Crystal & Space group & Case & Functional & Remark & Highest-frequency Γ mode without LO–TO splitting [cm⁻¹] \\
\hline
SnSi$_3$ & #164 & biaxially strained by -1.5% in the (10-10) plane & GGA-PBEsol & without LO-TO splitting & 481 \\
InZnPS & #160 & - & PET-OMAD-S (machine-learned potential) & without LO-TO splitting & 338 \\